Simulation summary

a-InGaZnO4 cooled at a rate of 270 × 10¹² K/s, Ga atom (bonded to 5 O; 3.37 Å from the defect) at an O vacancy (charge 0; the missing O was bonded to 2 In and 1 Ga; nearest metals In at 1.7 Å, In at 2.1 Å, Ga at 2.4 Å, Ga at 3.1 Å and Ga at 3.4 Å)
functional: r²SCAN
remark: such values missed their lab check; a learned potential made the glass; the structure isn't a minimum in HSE06
⁷¹Ga QCC (C_Q): 12.3 MHz
quadrupole asymmetry parameter η: 0.35